DFT results

At the DFT-r2SCAN level, a (110) slab of RhCu4Zn5 [P4/mmm, tetragonal] (4.2 Å thick film) shows an average distance from each atom to its closest neighbor of 2.540 Å, a distance between the top and bottom atomic planes of the slab of 2.463 Å and a shortest interatomic distance of 2.528 Å. According to DFT-r2SCAN, a (110) slab of CdSn3Se4 [P4/mmm, tetragonal] (8.8 Å thick film) has an average distance from each atom to its closest neighbor of 2.827 Å, a distance between the top and bottom atomic planes of the slab of 5.932 Å and a shortest interatomic distance of 2.716 Å. At the DFT-PBEsol level, a (100) slab of EuFeO3 [Pnma, orthorhombic] (8.0 Å thick film) (remark: not the ground state) shows an average distance from each atom to its closest neighbor of 1.947 Å, a distance between the top and bottom atomic planes of the slab of 7.290 Å and a shortest interatomic distance of 1.765 Å. At the DFT-PBEsol level, the (11-20) surface of Nb2GaN [P63/mmc] (7.8 Å film) shows an average distance from each atom to its closest neighbor of 2.245 Å, a distance between the top and bottom atomic planes of the slab of 6.452 Å and a shortest interatomic distance of 1.989 Å. According to DFT-PBEsol, a (110) film of Ca2Sn2AsP (about 12 Å thick, with Ba for the outermost Ca) has an average distance from each atom to its closest neighbor of 2.639 Å, a thickness excluding van der Waals radii of 9.642 Å and a substituent–host NN distance in the slab of 2.978 Å. At the DFT-r2SCAN level, a (100) slab of MoRu [C2, monoclinic] (10.5 Å thick film) shows an average distance from each atom to its closest neighbor of 2.565 Å, a distance between the top and bottom atomic planes of the slab of 9.175 Å and a shortest interatomic distance of 2.481 Å. According to DFT-r2SCAN, a (010) slab of TiMo2NbC4 [C2/m, monoclinic] (7.7 Å thick film) has an average distance from each atom to its closest neighbor of 2.070 Å, a distance between the top and bottom atomic planes of the slab of 6.316 Å and a shortest interatomic distance of 1.998 Å. At the DFT-r2SCAN level, the (10-10) surface of Sr2RuGa3 [P63/mmc] (14.9 Å film) shows an average distance from each atom to its closest neighbor of 2.788 Å, a distance between the top and bottom atomic planes of the slab of 13.55 Å and a shortest interatomic distance of 2.528 Å. According to DFT-PBEsol, a (0001) slab of GdCd3 [P6_3/mmc, hexagonal] (7.4 Å thick film) has an average distance from each atom to its closest neighbor of 3.083 Å, a distance between the top and bottom atomic planes of the slab of 5.103 Å and a shortest interatomic distance of 3.037 Å. According to DFT-r2SCAN, the (110) surface of Mg2Rh3In [P4/mmm] (8.9 Å film) has an average distance from each atom to its closest neighbor of 2.668 Å, a distance between the top and bottom atomic planes of the slab of 7.044 Å and a shortest interatomic distance of 2.608 Å. At the DFT-PBEsol level, a (11-20)-oriented film of MgLa2HfO6 (roughly 11 Å in thickness, outermost O sites occupied by S) shows an average distance from each atom to its closest neighbor of 2.134 Å, a thickness excluding van der Waals radii of 11.83 Å and a substituent–host NN distance in the slab of 2.442 Å. At the DFT-r2SCAN level, a (001) slab of Pd6Au3In2Sb [Immm, orthorhombic] (6.4 Å thick film) shows an average distance from each atom to its closest neighbor of 2.747 Å, a distance between the top and bottom atomic planes of the slab of 4.693 Å and a shortest interatomic distance of 2.685 Å. At the DFT-r2SCAN level, the (11-20) surface of YSc2N [R-3m] (4.9 Å film) shows an average distance from each atom to its closest neighbor of 2.393 Å, a distance between the top and bottom atomic planes of the slab of 3.473 Å and a shortest interatomic distance of 2.024 Å. At the DFT-r2SCAN level, a (010) slab of AgCuNiSn [P2_1/m, monoclinic] (4.3 Å thick film) shows an average distance from each atom to its closest neighbor of 2.554 Å, a distance between the top and bottom atomic planes of the slab of 2.748 Å and a shortest interatomic distance of 2.522 Å. At the DFT-r2SCAN level, a (110) slab of TiV2Ru [F-43m, cubic] (10.6 Å thick film) shows an average distance from each atom to its closest neighbor of 2.532 Å, a distance between the top and bottom atomic planes of the slab of 8.643 Å and a shortest interatomic distance of 2.435 Å. According to DFT-r2SCAN, the (100) surface of V2Al3 [P4/m] (9.0 Å film) has an average distance from each atom to its closest neighbor of 2.555 Å, a distance between the top and bottom atomic planes of the slab of 7.753 Å and a shortest interatomic distance of 2.401 Å. At the DFT-r2SCAN level, a (010) slab of V5Ge [Cmmm, orthorhombic] (6.1 Å thick film) shows an average distance from each atom to its closest neighbor of 2.541 Å, a distance between the top and bottom atomic planes of the slab of 4.161 Å and a shortest interatomic distance of 2.483 Å. According to DFT-r2SCAN, the (101) surface of MgTi [P4/nmm] (8.2 Å film) has an average distance from each atom to its closest neighbor of 2.779 Å, a distance between the top and bottom atomic planes of the slab of 6.869 Å and a shortest interatomic distance of 2.658 Å. According to DFT-PBEsol, a (110) slab of CoNiGeSi [Pmm2, orthorhombic] (8.9 Å thick film) has an average distance from each atom to its closest neighbor of 2.316 Å, a distance between the top and bottom atomic planes of the slab of 7.090 Å and a shortest interatomic distance of 2.267 Å. According to DFT-r2SCAN, a (110) slab of Rh4Co [I4/m, tetragonal] (4.2 Å thick film) has an average distance from each atom to its closest neighbor of 2.550 Å, a distance between the top and bottom atomic planes of the slab of 3.066 Å and a shortest interatomic distance of 2.550 Å. At the DFT-PBEsol level, a (110) slab of D03 Fe3Ge (6.0 Å thick film) shows an average distance from each atom to its closest neighbor of 2.425 Å, a distance between the top and bottom atomic planes of the slab of 4.301 Å and a shortest interatomic distance of 2.414 Å. At the DFT-PBEsol level, a (110) film of Ga2NP (about 9 Å thick (on the ordered crystal's own axes), with Sb for the outermost P) shows an average distance from each atom to its closest neighbor of 2.027 Å, a thickness excluding van der Waals radii of 8.834 Å and a substituent–host NN distance in the slab of 2.540 Å. At the DFT-HSE06 level, the (010) surface of Cu3O2F2 [P21/c] (9.0 Å film) shows an average distance from each atom to its closest neighbor of 1.894 Å, a distance between the top and bottom atomic planes of the slab of 7.726 Å and a shortest interatomic distance of 1.802 Å. According to DFT-r2SCAN, a (10-10) slab of LaCu3Ge2 [P6_3/mmc, hexagonal] (10.6 Å thick film) has an average distance from each atom to its closest neighbor of 2.506 Å, a distance between the top and bottom atomic planes of the slab of 9.359 Å and a shortest interatomic distance of 2.283 Å.